AsGaIn4Sb4 in R3m, #160 / PET-OMAD-S (machine-learned potential) / formation energy from the elements -0.09 eV per atom